Compound  Case  Functional  Remark  Result
the aqueous cleavage of the Si-O bond of Si(OH)3-OSi(OH)3 (a cluster model of SiO2) by HF2⁻  6 further explicit waters, etchant at 1 mol/L, associative path  PBE0-D3(BJ)/SMD//B3LYP-D4  this method missed its lab check; the change with temperature is unreliable  lg(k/s⁻¹) per bond from Eyring theory at 80 °C and c(etchant) = 1 mol/L 4.9
OH⁻ attack on the H-rich nitride or polysilazane model cluster SiH(NH₂)₂-NHSiH₃ in water with rupture of the Si–N bond  associative pathway, 3 additional explicit waters, etchant concentration 1 mol/L  DLPNO-CCSD(T)/CBS//B3LYP-D4 plus ωB97M-V/SMD solvation  this method missed its lab check; the change with temperature is unreliable; ωB97M-V's Si-N barriers are far below those from measured etch rates  lg(k/s⁻¹) per bond from Eyring theory at 80 °C and c(etchant) = 1 mol/L 2.3
Si–Ge bond cleavage in SiH₂(GeH₃)-GeH₃ (a cluster model of SiGe) by NH₃ in aqueous solution  reactants plus 3 explicit H2O, etchant conc. 1 M, direct non-adduct route  r²SCAN-D4/SMD//B3LYP-D4  this method missed its lab check; the change with temperature is unreliable; ωB97M-V's barriers for Ge and SiGe are far above those from measured etch rates  lg(k/s⁻¹) per bond from Eyring theory at 80 °C and c(etchant) = 1 mol/L -6.7
ZrF₃-NHZr(OH)₃ + H2O reaction (aq, Zr–N cleavage, cluster model of oxidized Zr nitride surface)  hydrolytic cleavage in neat water with 3 additional explicit waters  ωB97M-V/C-PCM//B3LYP-D4  this method missed its lab check; the change with temperature is unreliable; the metal has fewer neighbors than in many solids, so may react far more easily than its film; the metal may hold too few waters; ωB97M-V's barriers on metals are below measured ones; forms with a further bridge, which can be much lower, were left out  log₁₀(k_TST/s⁻¹) per bond (pure H₂O, 80 °C) -2.1; log₁₀(k_TST/s⁻¹) per bond (pure H₂O, 160 °C) 0.7
the aqueous cleavage of the Si-Si bond of SiH2(OH)-SiH3 (a cluster model of silicon) by HF2⁻  3 further explicit waters, etchant at 1 mol/L, associative path  LC-ωPBE-D3(BJ)/SMD//B3LYP-D4  this method missed its lab check; the change with temperature is unreliable  lg(k/s⁻¹) per bond from Eyring theory at 80 °C and c(etchant) = 1 mol/L -0.5
splitting of the silicon–fluorine bond of Si(SiH₃)₃–F (a cluster mimicking silicon etched with a halogen) by OH⁻ in water  no further explicit waters, etchant at 1 mol/L, associative path  r²SCAN-D4/SMD//B3LYP-D4  this method missed its lab check; the change with temperature is unreliable; with so few waters the separated reactants lie too high, so the etchant seems too reactive  lg(k/s⁻¹) per bond from Eyring theory at 80 °C and c(etchant) = 1 mol/L 8.1
the aqueous oxidation of the Si-Ge bond of SiH2(GeH3)-GeH3 (a cluster model of SiGe) by peracetic acid with HF  3 further explicit waters, etchant at 1 mol/L, its parts already together, one-step oxidation  LC-ωPBE-D3(BJ)/SMD//B3LYP-D4  this method missed its lab check; the change with temperature is unreliable; ωB97M-V's barriers for Ge and SiGe are far above those from measured etch rates  log10 of the pseudo-first-order Eyring rate constant per bond in s⁻¹ at 80 °C and 1 mol/L preassociated etchant -8.8
Si–O bond cleavage in SiF₃-OSi(OH)₃ (a cluster model of SiO₂) by NH₃ in aqueous solution  associative pathway, 3 additional explicit waters, etchant concentration 1 mol/L  ωB97M-V/C-PCM//B3LYP-D4  this method missed its lab check; the change with temperature is unreliable  lg(k/s⁻¹) per bond from Eyring theory at 80 °C and c(etchant) = 1 mol/L 2.5
aqueous cleavage of the Si-O bond of Si(OH)3-OAl(OH)3⁻ (a cluster model of a silicate of Al) by HF2⁻  associative pathway, 3 additional explicit waters, etchant concentration 1 mol/L  LC-ωPBE-D3(BJ)/SMD//B3LYP-D4  this method missed its lab check; the change with temperature is unreliable; continuum solvation is poor at so high a charge; the metal has fewer neighbors than in many solids, so may react far more easily than its film; the metal may hold too few waters; forms with a further bridge, which can be much lower, were left out  lg(k/s⁻¹) per bond from Eyring theory at 80 °C and c(etchant) = 1 mol/L 1.9
Si-Ge bond breaking by HF₂⁻(aq) in SiGe modeled as a Si(OH)₃-GeH₃ cluster  associative pathway, 3 additional explicit waters, etchant concentration 1 mol/L  ωB97M-V/C-PCM//B3LYP-D4  this method missed its lab check; the change with temperature is unreliable; ωB97M-V's barriers for Ge and SiGe are far above those from measured etch rates  lg(k/s⁻¹) per bond from Eyring theory at 80 °C and c(etchant) = 1 mol/L 4.9
Si-Si bond oxidation by H₂O₂ in water (silicon cluster model Si(OH)₃-SiH₃)  stepwise oxidation mechanism, 4 additional explicit waters, etchant concentration 1 mol/L  r²SCAN-D4/SMD//B3LYP-D4  this method missed its lab check; the change with temperature is unreliable  lg(k/s⁻¹) per bond from Eyring theory at 80 °C and c(etchant) = 1 mol/L 3.3
Si–Ge bond cleavage in SiHF₂-GeH₃ (a cluster model of SiGe) by HF in aqueous solution  associative pathway, 3 additional explicit waters, etchant concentration 1 mol/L  ωB97M-V/C-PCM//B3LYP-D4  this method missed its lab check; the change with temperature is unreliable; ωB97M-V's barriers for Ge and SiGe are far above those from measured etch rates  lg(k/s⁻¹) per bond from Eyring theory at 80 °C and c(etchant) = 1 mol/L 0.4
B-O bond-breaking reaction of water with the borosilicate glass model BF₂-OSi(OH)₃ in aqueous solution  associative pathway in pure water, 3 extra explicit H2O  r²SCAN-D4/SMD//B3LYP-D4  this method missed its lab check; the change with temperature is unreliable  log₁₀(k_TST/s⁻¹) per bond (pure H₂O, 80 °C) 6.2; log₁₀(k_TST/s⁻¹) per bond (pure H₂O, 160 °C) 7.6
aqueous reaction of water with the InAs model cluster In(OH)₂(H₂O)-AsH₂ that breaks the In–As bond  hydrolytic cleavage in neat water with 3 additional explicit waters  PBE0-D3(BJ)/SMD//B3LYP-D4  this method missed its lab check; the change with temperature is unreliable; the metal has fewer neighbors than in many solids, so may react far more easily than its film; the metal may hold too few waters; ωB97M-V's barriers on metals are below measured ones  log₁₀(k_TST/s⁻¹) per bond (pure H₂O, 80 °C) -0.5; log₁₀(k_TST/s⁻¹) per bond (pure H₂O, 160 °C) 0.2
the aqueous oxidation of the Ge-Ge bond of GeH2(OH)-GeH3 (a cluster model of germanium) by peracetic acid  3 further explicit waters, etchant at 1 mol/L, multistep oxidation  PBE0-D3(BJ)/SMD//B3LYP-D4  this method missed its lab check; the change with temperature is unreliable; B3LYP-D4 and ωB97M-V disagree, so the saddle may be misplaced; ωB97M-V's barriers for Ge and SiGe are far above those from measured etch rates  lg(k/s⁻¹) per bond from Eyring theory at 80 °C and c(etchant) = 1 mol/L -2.0
the aqueous cleavage of the Ga-O bond of Ga(OH)2(H2O)-OZn(OH)(H2O)2 (a cluster model of an oxide of In, Ga, Zn or Sn, such as IGZO or ITO) by OH⁻  3 further explicit waters, etchant at 1 mol/L, hydrolysis  ωB97M-V/C-PCM//B3LYP-D4  this method missed its lab check; the change with temperature is unreliable; the metal has fewer neighbors than in many solids, so may react far more easily than its film; the metal may hold too few waters; ωB97M-V's barriers on metals are below measured ones; forms with a further bridge, which can be much lower, were left out  lg(k/s⁻¹) per bond from Eyring theory at 80 °C and c(etchant) = 1 mol/L 6.9
the aqueous cleavage of the Si-O bond of Si(OSiH3)F2-OSiH3 (a cluster model of SiO2) by two HF  3 further explicit waters, etchant at 1 mol/L, its parts already together, associative path  r²SCAN-D4/SMD//B3LYP-D4  this method missed its lab check; the change with temperature is unreliable  log10 of the pseudo-first-order Eyring rate constant per bond in s⁻¹ at 80 °C and 1 mol/L preassociated etchant 4.1
aqueous cleavage of the Si-N bond of Si(OPO(OH)2)(OH)2-NHSiH3 (a cluster model of nitride in phosphoric acid) by HF with H3O⁺  reactants plus 3 explicit H2O, preformed etchant complex conc. 1 M, associative mechanism  PBE0-D3(BJ)/SMD//B3LYP-D4  this method missed its lab check; the change with temperature is unreliable; ωB97M-V's Si-N barriers are far below those from measured etch rates  log10 of the pseudo-first-order Eyring rate constant per bond in s⁻¹ at 80 °C and 1 mol/L preassociated etchant 10.3
Si-O bond breaking by NH₂O⁻(aq) in SiO₂ modeled as a Si(OSiH₃)₂(OH)-OSiH₃ cluster  associative pathway, 3 additional explicit waters, etchant concentration 1 mol/L  r²SCAN-D4/SMD//B3LYP-D4  this method missed its lab check; the change with temperature is unreliable; B3LYP-D4 and ωB97M-V disagree, so the saddle may be misplaced; a lower path may exist  lg(k/s⁻¹) per bond from Eyring theory at 80 °C and c(etchant) = 1 mol/L 2.9
the aqueous oxidation of the Ge-Sn bond of Ge(OH)3-SnH3 (a cluster model of GeSn) by H2O2  3 further explicit waters, etchant at 1 mol/L, multistep oxidation  LC-ωPBE-D3(BJ)/SMD//B3LYP-D4  this method missed its lab check; the change with temperature is unreliable  lg(k/s⁻¹) per bond from Eyring theory at 80 °C and c(etchant) = 1 mol/L -11.5
Si–H bond scission by OH⁻(aq) in the Si(OSiH₃)₂(SiH₃)–H cluster representing the native oxide of Si  associative pathway, 3 additional explicit waters, etchant concentration 1 mol/L  PBE0-D3(BJ)/SMD//B3LYP-D4  this method missed its lab check; the change with temperature is unreliable  lg(k/s⁻¹) per bond from Eyring theory at 80 °C and c(etchant) = 1 mol/L 5.0
aqueous silicon–hydrogen bond oxidation in the SiH(GeH₃)₂–H cluster model of SiGe with H₂O₂ as the oxidant  stepwise oxidation mechanism, 3 additional explicit waters, etchant concentration 1 mol/L  PBE0-D3(BJ)/SMD//B3LYP-D4  this method missed its lab check; the change with temperature is unreliable  lg(k/s⁻¹) per bond from Eyring theory at 80 °C and c(etchant) = 1 mol/L -8.0
H₃PO₄ attack in water that cleaves the Si–O bond of Si(OH)₃-OAs(OH)₂ (a molecular model of arsenic-doped oxide)  associative pathway, 3 additional explicit waters, etchant concentration 1 mol/L  r²SCAN-D4/SMD//B3LYP-D4  this method missed its lab check; the change with temperature is unreliable  lg(k/s⁻¹) per bond from Eyring theory at 80 °C and c(etchant) = 1 mol/L 2.5; lg(k/s⁻¹) per bond from Eyring theory at 160 °C and c(etchant) = 1 mol/L 2.3
the aqueous cleavage of the Ti-O bond of TiF3-OTi(OH)3 (a cluster model of TiO2) by HCl  3 further explicit waters, etchant at 1 mol/L, its parts already together, a path on which the metal first binds the new group  ωB97M-V/C-PCM//B3LYP-D4  this method missed its lab check; the change with temperature is unreliable; the metal has fewer neighbors than in many solids, so may react far more easily than its film; the metal may hold too few waters; ωB97M-V's barriers on metals are below measured ones; forms with a further bridge, which can be much lower, were left out  log10 of the pseudo-first-order Eyring rate constant per bond in s⁻¹ at 80 °C and 1 mol/L preassociated etchant 4.5